- Sc3NiC4 in Immm: r²SCAN shear modulus G 132 GPa, modulus of elasticity in tension 320 GPa
- CsF4OTa in P4/m, tetragonal: r²SCAN+rVV10 shear modulus G 22 GPa, modulus of elasticity in tension 55 GPa